Task: estimate the WC result for a substitutional strontium impurity at the calcium site (3-fold site) in Ca5Au2 (No. 2) (site fraction 1/20).
Answer: average DOS within approximately ±0.4 eV of the Fermi level 0.815 states/eV per atom

Task: estimate the HSE06 result for a (110) thin film of PtAuGa2 (around 9 Å in thickness, indices relative to the ordered structure's axes, outermost Ga exchanged for In).
Answer: workfunction 3.93 eV

Task: estimate the vdW-DF-C09 result for a neutral Ta interstitial in HfTaS2Te2 (P3m1) (24-atom cell).
Answer: average DOS within approximately ±0.4 eV of the Fermi level 0.374 states/eV per atom

Task: estimate the r2SCAN+D3(BJ) result for a freestanding sheet of TaNi2S3 (No. 11) (2-layer slab).
Answer: energy of cleavage 0.51 J m-2

Q: What does HSE06 give for a neutral tungsten vacancy (4-fold site) in potassium neodymium double tungstate (No. 12) (24-atom supercell)?
A: The total magnetic moment per cell is 6 μ_B and the largest atomic spin magnetic moment is 2.826 μ_B.

Task: estimate the PET-MAD-S 1.6 (machine-learned potential) result for ScZrGe4 (No. 38) (remark: without LO-TO splitting).
Answer: highest Γ-point phonon frequency 258 cm⁻¹

Q: What does r2SCAN+D3(BJ) give for In substituting for Zn (site 3 of 4) in Zn8S7Se (P-4m2) (6.25% In) (remark: doubtful: the moment doesn't fit the electron count, so bands are partly filled on this k-mesh)?
A: The total magnetic moment per cell is 0.750 μ_B and the largest atomic spin magnetic moment is 0.189 μ_B.

Q: What does LDA give for the VSiSb (100) surface (No. 129) (3.5-Å-thick slab) (remark: doubtful: the run may have ended in a false, metastable or unconverged electronic or spin state)?
A: The magnetic moment per atom is 0.00 μ_B/atom.

Task: estimate the DD-r2SCANH result for a neutral arsenic vacancy in Al4P3As (No. 25) (32-atom supercell).
Answer: calculated energy gap between occupied and unoccupied states 0.825 eV, total magnetic moment per cell 1 μ_B and largest atomic spin magnetic moment 0.078 μ_B

Task: estimate the PBEsol result for the (001) surface of Rh2Sn (Pnma) (12.0 Å film).
Answer: surface formation energy 1.80 J m-2

Task: estimate the MS-PBEl result for neutral nickel on the silicon site (site 2 of 2) in Zr2NiSi3 (No. 69) (24-atom supercell).
Answer: average DOS within approximately ±0.4 eV of the Fermi level 0.420 states/eV per atom

Q: What does PBEsol give for the Cs2SnBr4I2 (100) surface (No. 139) (11.9-Å-thick slab)?
A: The surface formation energy is 0.08 J m-2.